Within r2SCAN+rVV10, the etch step *TiF2 + *O + HF(g) + H2O(g) → *TiF2-F + *O-H + H2O(g) (HF splitting its H-F bond over TiF2 and O, with H2O as the proton's relay) on fluorinated rutile TiO2(110), with 5.2 terminal F and 5.2 bridging F per nm² (at a site where one Ti atom starts bonded to O at 1.86, O at 1.90, O at 1.90, O at 2.02, F at 1.97, F at 1.97 Å, 1.15 nm² cell) (remark: sensitive to the slab's thickness; the surface is metastable, as it has a lower form) is found to have a Ti-F distance of the newly formed bond in the product of 1.75 angstrom and an O-H distance of the newly formed bond in the product of 0.98 angstrom.